r2SCAN+rVV10 predicts that the reaction N-GaMe2* + NH3 + NH3 → N-GaMe(NH2)* + CH4 + NH3 (co-reactant's ligand exchange; following N-H* + GaMe3 → N-GaMe2* + CH4; the grafted Ga is bonded to one N and one NH2 of the surface) on (0001) surface of β-Si₃N₄ covered with NH₂ (6.0 nm⁻²) and NH (6.0 nm⁻²) (1.50 nm² cell) has a saddle-point distance R(H···N) of the bond formed in the reaction of 1.03 Å, a saddle-point distance R(H···C) of the bond formed in the reaction of 1.36 Å, a saddle-point distance R(Ga···N) of the bond formed in the reaction of 1.89 Å, a transition-state N-H bond length, shorter of the two bonds broken of 1.40 Å, a transition-state N-H bond length, longer of the two bonds broken of 2.08 Å and a TS bond length of the scissile Ga-C bond of 2.25 Å. r2SCAN+rVV10 gives the reaction NH3 → NH2* + H* (dissociative adsorption) on bare Pt(111) facet (1.07 nm² cell) (remark: its electronic state is in doubt) a TS bond length of the H–N bond that is cleaved of 1.83 Å and a lower-bound estimate of the transition structure's imaginary frequency of 467 cm-1.